DFT results

Q: What does LDA on r2SCAN+rVV10 geometries give for a polar o-phase (Pca21) HfO2 (011) film with 8 layers of metal ions and vacuum on both sides (polarized along c, with F⁻ and H⁺ adsorbed on the positive and negative surfaces respectively, each at a coverage of 1 per 37 Å²) (remark: not checked against measurements; the bare film is only metastable)?
A: The E_ads per charge pair put on the faces of the bare film by taking up HF (negative if favourable) is -3.638 eV.

Task: estimate the HSE06 on r2SCAN+rVV10 geometries result for a free-standing (100) film of 6 cation layers cut from polar orthorhombic (Pca21) Hf0.5Zr0.5O2 (polar axis c, Hf and Zr in alternate planes, with 2 HCl taken up on each face per 26 Å² cell) (remark: not checked against measurements; the bare film is only metastable).
Answer: energy of adsorption on the initially bare film, per HCl (negative when energetically favoured) -1.126 eV